SCAN run on Zr3Sc5Pb8 in No. 8 (remark: doubtful: it includes the strain energy of another functional's geometry) finished: formation energy referenced to the Pnma phases of ScPb and ZrPb = -3.158 meV atom⁻¹